First-principles data

Crystal	System	Method	Remark	Result
excess oxygen atom in a-Ta2N	average over simulation cells, zero-point energy not included	r2SCAN	not checked against measurements; the glass itself settled at a site, which makes this unsure; a most stable site has a host atom moved to another place, and a lower one may have been missed; a learned potential made the glass	solution energy E_sol at the lowest-energy site (per atom, referenced to triplet O2 gas) -4.24 eV
an extra O atom in amorphous TiN	in one cell, at the most stable site, with nearby atoms Ti 1.91, Ti 1.95, Ti 2.31 Å away, without zero-point energy	PBEsol on rescaled r2SCAN geometries	not checked against measurements; a most stable site has a host atom moved to another place, and a lower one may have been missed; a learned potential made the glass	solution energy E_sol at the lowest-energy site (per atom, referenced to triplet O2 gas) -4.80 eV
excess chlorine atom in a-Ti42Si8N50	in one cell, at the most stable site, with nearby atoms Ti 2.45, Ti 2.47, Ti 2.49, N 2.73, N 2.75, N 2.77, Ti 3.01 Å away, without zero-point energy	r2SCAN	not checked against measurements; a most stable site has a host atom moved to another place, and a lower one may have been missed; a learned potential made the glass	dissolution energy per atom from gaseous Cl2 at the most stable site -1.28 eV
excess chlorine atom in a-Ti35Si22N43	in one cell, at the most stable site, with nearby atoms Ti 2.51, Ti 2.56, Ti 2.70, Ti 3.05, Ti 3.09 Å away, without zero-point energy	r2SCAN	not checked against measurements; the glass itself settled at a site, which makes this unsure; a most stable site has a host atom moved to another place, and a lower one may have been missed; a learned potential made the glass	dissolution energy per atom from gaseous Cl2 at the most stable site -2.83 eV
an extra H atom in amorphous Ta36Si14N50	mean over cells, without zero-point energy	PBEsol on rescaled r2SCAN geometries	not checked against measurements; a cell of the glass isn't fully settled; a learned potential made the glass	dissolution energy per atom from gaseous H2 at the most stable site -0.53 eV
excess oxygen atom in a-Ti35Al15N50	in one cell, at the most stable site, with nearby atoms Al 1.80, Al 1.89, Al 1.92, Ti 2.23 Å away, without zero-point energy	r2SCAN	not checked against measurements; a learned potential made the glass	solution energy E_sol at the lowest-energy site (per atom, referenced to triplet O2 gas) -5.60 eV
excess hydrogen atom in a-Cu50Zr50	one cell, deepest site, neighbors: Zr (2.03 Å), Zr (2.06 Å), Zr (2.08 Å), Zr (2.09 Å), ZPE excluded	r2SCAN	this method missed its lab check on diffusion barriers; a learned potential made the glass	dissolution energy per atom from gaseous H2 at the most stable site -0.89 eV
excess nitrogen atom in a-WN	average over simulation cells, zero-point energy not included	r2SCAN	not checked against measurements; a cell of the glass isn't fully settled; a learned potential made the glass	dissolution energy per atom from gaseous N2 at the most stable site -0.59 eV
excess oxygen atom in a-Ru50Ta50	average over simulation cells, zero-point energy not included	r2SCAN	not checked against measurements; a learned potential made the glass	solution energy E_sol at the lowest-energy site (per atom, referenced to triplet O2 gas) -3.44 eV
excess chlorine atom in a-MoN	in one cell, at the most stable site, with nearby atoms Mo 2.38, Mo 2.41, Mo 2.49, N 2.61, N 2.71 Å away, without zero-point energy	r2SCAN	not checked against measurements; the glass itself settled at a site, which makes this unsure; a most stable site has a host atom moved to another place, and a lower one may have been missed; a learned potential made the glass	dissolution energy per atom from gaseous Cl2 at the most stable site -0.97 eV
excess fluorine atom in a-TaN	in one cell, at the most stable site, with nearby atoms Ta 2.16, Ta 2.16, N 2.50 Å away, without zero-point energy	r2SCAN	not checked against measurements; a learned potential made the glass	dissolution energy per atom from gaseous F2 at the most stable site -4.34 eV
excess chlorine atom in a-Ti37Al27C36	in one cell, at the most stable site, with nearby atoms Ti 2.41, Al 2.43, Ti 2.56, Ti 2.67, Ti 3.06 Å away, without zero-point energy	PBEsol on rescaled r2SCAN geometries	not checked against measurements; a learned potential made the glass	dissolution energy per atom from gaseous Cl2 at the most stable site -1.21 eV